Simulation summary

We ran r2SCAN-D4//ωB97X-D3(BJ) on the gas-phase ion-pair formation e⁻ + Mo(NtBu)F → Mo(NtBu)⁺ + F⁻ + e⁻ (remark: not checked against measurements) and found that its thermochemical threshold energy at 0 K is 8.90 eV. When a C atom (bonded to 3 H and Si; one of 2 alike) of intact adsorbed SiMe2(NMe2)2 on Ru(0001)-(2×2) with 0.25 ML of O in hcp sites (adsorbed at an areal density of 0.99/nm²) is calculated with r2SCAN on r2SCAN+rVV10 geometries (remark: the hole is probably overscreened in this small cell; a charge-transfer final state, so the main line may lie higher), the Bader charge of C (with the core hole, counting its charge) is -1.42 e and the adsorbate's gain of Bader electrons with the core hole (which overstates the charge transfer) is 0.60. We ran r2SCAN+rVV10//rev-vdW-DF2 on the reaction MoO(OH)Cl2* → MoO2Cl2* + H* on Si-terminated tetragonal MoSi2(112) (remark: this method puts whole depositions too far uphill) and found that its reaction energy (each species adsorbed separately) is -0.04 eV. When an O vacancy holding one H in amorphous InGaZnO4 of low density (5.24 g/cm³) is calculated with HSE06 (relaxed in HSE06) (remark: a learned potential made the glass; not checked against measurements; the RPA puts such levels lower in energy; some of its traps are shallow in r2SCAN, and may ionise in a larger cell), the standard deviation over sites of the transition level (+1/-1) is 0.24 eV and the standard deviation over sites of the transition level (+1/-1, after any downhill hop at each charge) is 0.24 eV.